DFT results

r2SCAN+rVV10 predicts that one NH3 molecule in borosilicate glass with four B to 15 Si (modelled as Si30B8O72) (at one cell's bottleneck, in a ring of 7 Si, 1 B and 8 O atoms, centred 2.19 Å from the nearest atom of the undisturbed glass, closest contact H to O 2.04 Å, at the transition state) (remark: the glass is a bond-switching model; a lower path may be missing) has a Bader charge of the molecule of 0.05 e, a longest bond length in the molecule of 1.017 Å, a largest displacement of an atom of the glass of 0.51 Å and a strain energy of the glass of 1.15 eV. r2SCAN+rVV10 gives one H2 molecule in HfAl₂O₅ glass (at one cell's bottleneck, in a ring of 3 Al, 2 Hf and 5 O atoms, centred 1.59 Å from the nearest atom of the undisturbed glass, closest contact H to O 1.93 Å, at the transition state) (remark: a learned potential made the glass; bonds of the glass change; for the intact gas, which may also react with the glass) a Bader charge of the molecule of -0.05 e, a bond length in the molecule of 0.740 Å, a largest displacement of an atom of the glass of 0.58 Å and a strain energy of the glass of 0.76 eV. r2SCAN+rVV10 gives one N2 molecule in amorphous Ta3N5 (at one cell's lowest site, centred 2.73 Å from the nearest atom of the undisturbed glass, closest contact N to Ta 2.56 Å, at rest) (remark: a learned potential made the glass; for the intact gas, which may also react with the glass) a Bader charge of the molecule of -0.10 e, a bond length in the molecule of 1.114 Å, a largest displacement of an atom of the glass of 0.10 Å and a strain energy of the glass of 0.09 eV. r2SCAN+rVV10 gives one triplet O2 molecule in TiO₂ glass (solute at rest in its lowest-energy site in one amorphous cell, centred 2.29 Å from the nearest atom of the solute-free host, minimum solute–host separation r(O–O) = 2.48 Å) (remark: a learned potential made the glass; bonds of the glass change; the search can miss sites where the gas takes an electron or reacts) a Bader charge of the molecule of -0.12 e, a share of the free molecule's spin that stays on it of 0.93, a bond length in the molecule of 1.224 Å, a largest displacement of an atom of the glass of 0.44 Å, a strain energy of the glass of 0.42 eV and a strain energy that stays once the gas is removed of 0.07 eV. r2SCAN+rVV10 predicts that one H2O molecule in CaMgSi₂O₆ glass (at one cell's bottleneck, in a ring of 4 Ca, 1 Si and 5 O atoms, centred 1.83 Å from the nearest atom of the undisturbed glass, closest contact H to O 1.47 Å, at the transition state) (remark: a learned potential made the glass; bonds of the glass change; for the intact gas, which may also react with the glass) has a Bader charge of the molecule of -0.06 e, a longest bond length in the molecule of 1.012 Å, a largest displacement of an atom of the glass of 0.70 Å and a strain energy of the glass of 1.20 eV. r2SCAN+rVV10 predicts that one NH3 molecule in As₂Se₃ glass (single-cell bottleneck, center-to-nearest-atom distance 1.48 Å in the pristine glass, closest approach 2.31 Å between H and Se, evaluated at the transition state) (remark: a learned potential made the glass; one of the path's saddles is unconfirmed, so the barrier may be too low; a lower path may be missing) has a Bader charge of the molecule of -0.02 e, a longest bond length in the molecule of 1.022 Å, a largest displacement of an atom of the glass of 1.89 Å and a strain energy of the glass of 0.67 eV. r2SCAN+rVV10 gives one triplet O2 molecule in amorphous SnO2 (at one cell's lowest site, centred 2.3 Å from the nearest atom of the undisturbed glass, closest contact O to O 2.39 Å, at rest) (remark: a learned potential made the glass; the search can miss sites where the gas takes an electron or reacts) a Bader charge of the molecule of -0.10 e, a share of the free molecule's spin that stays on it of 0.95, a bond length in the molecule of 1.228 Å, a largest displacement of an atom of the glass of 0.46 Å and a strain energy of the glass of 0.23 eV. r2SCAN+rVV10 predicts that one H2O molecule in GeO₂ glass (guest stationary in the most stable position of one cell, its centre 2.5 Å from the nearest atom of the empty glass, nearest guest–host pair H–O at 2.04 Å) (remark: a learned potential made the glass) has a Bader charge of the molecule of 0.09 e, a longest bond length in the molecule of 0.985 Å, a largest displacement of an atom of the glass of 0.48 Å and a strain energy of the glass of 0.68 eV.